First-principles data

compound; space group; system; functional; remark; result
InGaAlP3; P3m1; -2.25% uniaxial strain parallel to [1-100]; PBE; -; "strain-induced change in total energy 3.976 meV per atom; stress along the uniaxial loading direction (positive for tension) -2.451 GPa"
wurtzite ZnSe; P63mc; -1.2% biaxial strain in the (10-10) plane; Stillinger-Weber (force field); -; "strain-induced change in total energy 2.181 meV per atom; ⟨σ∥⟩ (tension positive) -1.300 GPa"
SnSi2Ge3; C222; (001) in-plane biaxial strain of -1%; PET-OMat-S (machine-learned potential); -; "strain-induced change in total energy 1.771 meV per atom; ⟨σ∥⟩ (tension positive) -1.146 GPa"
BaSrTi2O6; Amm2; (010) in-plane biaxial strain of +1%; rigid-ion Morse (force field); doubtful; "strain-induced change in total energy 2.668 meV per atom; ⟨σ∥⟩ (tension positive) 3.371 GPa"